First-principles data

| compound | symmetry | case | method | remark | result |
|---|---|---|---|---|---|
| the gas-phase reaction CH3C(CH2)NCCH2 → CH2CCH2 + CH2CNH | - | - | rev-vdW-DF2//PBE0-D3(BJ) | not checked against measurements | reaction enthalpy at 298 K 133.2 kJ/mol |
| free-standing Hf0.5Zr0.5O2 slab (parent phase: polar orthorhombic Pca21, orientation: (110), cation layers: 8) | - | [001] polar axis, layer-by-layer Hf/Zr ordering, adsorbate-free (2×1) cell | one-shot HSE06 on r²SCAN+rVV10 orbitals and geometries | not checked against measurements | surface energy (mean of both faces) 1.59 J/m²; energy relative to the bulk monoclinic (P21/c) phase 523.9 meV per cation; energy of the crystal that it was cut from relative to the bulk monoclinic (P21/c) phase 66.7 meV per cation |
| CH3C on tetragonal MoSi2(112) with Si termination | - | - | rev-vdW-DF2 | - | shortest bond from adsorbate C to surface Si 1.83 Å; shortest bond from adsorbate C to surface Mo 2.33 Å; C-C bond length within the adsorbate 1.52 Å; C-H bond length within the adsorbate 1.10 Å |
| gaseous (benzene)(1,3-cyclohexadiene)ruthenium (Ru(C6H6)(chd)) | - | C atom (bonded to H, 2 C and Ru; C-C 1.42 to 1.43 Å, C-Ru 2.13 Å; one of 2 alike), gas phase, single molecule | r²SCAN on r²SCAN+rVV10 geometries | - | Bader charge of C (ground state) -0.19 e; Bader charge of C (with the core hole, counting its charge) -1.23 e |
| monoclinic HfO2 | P21/c | C on O's site next to F on O's site, charge +2, at a 3-fold site of O, C1 symmetry | PBEsol at r²SCAN's lattice | - | bond length C-O (at the defect) 1.440 Å; mean distance from F to 3 Hf neighbours (for the defect's F) 2.207 Å |
| NH/α-cristobalite SiO2(101), single-silanol density 4.9 nm⁻² | - | non-dissociative adsorption, θ = 0.61 nm⁻² | r²SCAN+rVV10 | at best metastable, as a reacted form is lower in r2SCAN+rVV10 | net Bader charge on the adsorbate 0.01 e; vacuum level shift on adsorption -0.14 eV; magnitude of the adsorbate's Hirshfeld spin moment 1.92 μB |
| wurtzite GaN with Sc on 25% of the cation sites | - | (0001) film at -3% biaxial strain, one quasi-random Ga36Sc12N48 cell, single domain | DFT (r2SCAN) | not checked against measurements | elastic constant C11 331 GPa; elastic constant C12 166 GPa; elastic constant C13 129 GPa; elastic constant C33 339 GPa; elastic constant C44 67 GPa |
| wurtzite aluminium nitride | - | C atom occupying a N lattice site neighboring an Al-site vacancy (C_N–V_Al), charge -1, spin 1/2, about Cs symmetry, nucleus: Al with 4 N at 1.86 to 1.89 Å, 1.89 Å from the atom with the most spin | hybrid DFT (HSE06) | this charge is never the stable one | quadrupole coupling eQVzz/h of ²⁷Al -4.46 MHz; field-gradient asymmetry η 0.87; net spin on the atom (in its Voronoi cell) 0.002 electrons; net s spin on the atom (in its PAW sphere) -0.003 electrons; net p spin on the atom (in its PAW sphere) -0.005 electrons; net d spin on the atom (in its PAW sphere) 0.004 electrons |
| the gas-phase reaction W(C2Me2)(CO)5 → W(C2Me2)(CO)4 + CO | - | C2Me2: 2-butyne | PBE0-D3(BJ) | - | W-C distance to the leaving ligand in the reactant 2.039 Å; total Wiberg-Mayer bond order to the leaving ligand 0.84; relaxed force constant of the bond that breaks 240 N/m; Bader charge on the leaving ligand in the reactant -0.29 e; electronic dissociation energy to unrelaxed fragments 208 kJ/mol |
| the reaction CHNH2* → CHNH* + H* on Ru(0001) | - | - | rev-vdW-DF2 | this method missed its lab check | activation barrier from the adsorbed reactant 1.02 eV |
| clean (110) surface of molybdenum | - | trimethylindium adsorbed on a full inhibitor layer of butanethiol (bound by BuSH → C4H9S* + ½ H2; 5.9 per nm²), less one molecule per cell,, 1.54 nm² surface unit cell | transition-state theory on optB88-vdW//r²SCAN+rVV10 | not checked against measurements; with estimated vibrations | log10 of the rate constant of molecular desorption in s⁻¹ (150 °C) 10.7; log10 of the rate constant of molecular desorption in s⁻¹ (250 °C) 11.8; log10 of the rate constant of molecular desorption in s⁻¹ (350 °C) 12.5 |
| Fe(CO)4 + H2 → FeH2(CO)4 (gas phase, oxidative addition) | - | - | transition-state theory with Eckart tunneling on CCSD(T)//ωB97X-D3(BJ) | the same calculation in ωB97M-V missed its lab check on rates; in ωB97M-V at 300 °C it's limited by collisions, so only an upper bound; needs a change of spin, so may be far slower; overstated, as the saddle lies below the reactants; may be far slower at low pressure; its basis overbinds saddles with such heavy atoms, so the barrier is probably too low | log10 of the rate constant in cm³ molecule⁻¹ s⁻¹ (100 °C, singlet path, high-pressure limit) -8.8; log10 of the rate constant in cm³ molecule⁻¹ s⁻¹ (200 °C, singlet path, high-pressure limit) -8.8; log10 of the rate constant in cm³ molecule⁻¹ s⁻¹ (300 °C, singlet path, high-pressure limit) -8.7; log10 of the rate constant in cm³ molecule⁻¹ s⁻¹ (400 °C, singlet path, high-pressure limit) -8.7 |
| gaseous Al(vinyl)Cl2⁻ | - | doublet, anion of: dichloro(vinyl)aluminium | ωB97X-D3(BJ) | - | Hirshfeld charge on the Al atom 0.11 e; Hirshfeld charge on the vinyl ligand -0.38 e; Hirshfeld charge on each Cl atom -0.37 e; Hirshfeld spin population on the Al atom 0.75; Hirshfeld spin population on the vinyl ligand 0.12; Hirshfeld spin population on each Cl atom 0.07 |
| amorphous Si3N4 surface with 4.3 NH2 nm⁻² and 4.3 NH nm⁻² | - | reaction [C2H3O2]* + MoO2(acac)2 → acac* + [C2H3O2]MoO2(acac) (MoO2(acac)2 = bis(acetylacetonato)dioxomolybdenum) at a full inhibitor layer of acetic acid (bound by AcOH + NH2* → C2H3O2* + NH3; 4.3 per nm²), at a gas pressure of 10 Pa, in a 1.16 nm² simulation cell | transition-state theory on HSE06-D3(BJ)//r²SCAN+rVV10 | not checked against measurements; a higher saddle may lie on the way; from a constrained structure, not a true saddle; its edge-sharing tetrahedra may be unusually reactive; one patch of a glass that a learned potential made; the slab has a lower form; with estimated vibrations | log10 of the rate constant of the reaction from the adsorbed state in s⁻¹ (250 °C) -22.1 |
| the reaction CH3N(CH3)CHO* → CH3N(CH)CH3* + O* on Cu(111) | - | - | r²SCAN+rVV10//rev-vdW-DF2 | not checked against measurements | reaction energy (each species adsorbed separately) 1.13 eV |
| gas-phase dissociative ionization e⁻ + RuMeF3 → RuMeF2⁺ + F + 2 e⁻ | - | - | ωB97M-V//ωB97X-D3(BJ) | not checked against measurements; a ground state's spin is unsure | thermochemical threshold energy at 0 K 13.00 eV |